{"compound": "rhombohedral YTlS2", "space_group": "R-3m", "system": "in the unit cell of YTlSe2", "method": "DFT-PBEsol", "lowest zone-center optical phonon frequency (negative if imaginary) [cm-1]": 32.21, "average high-frequency dielectric constant": 7.007, "long-wavelength refractive index n∞ averaged over polarisation directions": 2.647, "birefringence (ne − no)": 0.112}
{"compound": "Cu7Si", "space_group": "Fm-3m", "method": "DFT-HSE06", "lowest zone-center optical phonon frequency (negative if imaginary) [cm-1]": 82.16}
{"compound": "monoclinic Ba2LaAsO6", "space_group": "C2/m", "method": "DFT-PBEsol", "lowest zone-center optical phonon frequency (negative if imaginary) [cm-1]": 31.56, "average high-frequency dielectric constant": 4.588, "long-wavelength refractive index n∞ averaged over polarisation directions": 2.142}
{"compound": "cubic TaFeCoSi", "space_group": "F-43m", "method": "DFT-PBEsol", "lowest zone-center optical phonon frequency (negative if imaginary) [cm-1]": 195.6}
{"compound": "orthorhombic Sr2Au2AsPO8", "space_group": "Amm2", "method": "MACE-MPA-0 (machine-learned potential)", "lowest zone-center optical phonon frequency (negative if imaginary) [cm-1]": 40.68}
{"compound": "BaZn3", "space_group": "P4/mmm", "method": "DFT-PBEsol", "lowest zone-center optical phonon frequency (negative if imaginary) [cm-1]": 75.55}
{"compound": "trigonal CsRb3K2As2", "space_group": "P3m1", "system": "-2% uniaxial strain parallel to [0001]", "method": "SevenNet-0 (machine-learned potential)", "lowest zone-center optical phonon frequency (negative if imaginary) [cm-1]": 37.08}
{"compound": "trigonal CsKAsH", "space_group": "P3m1", "method": "BEEF-vdW", "lowest zone-center optical phonon frequency (negative if imaginary) [cm-1]": 43.46}